Calculated properties

- Rh8Ti [I4/mmm, No. 139]: r2SCAN meta-GGA average DOS within approximately ±0.2 eV of the Fermi level 1.166 states/eV per atom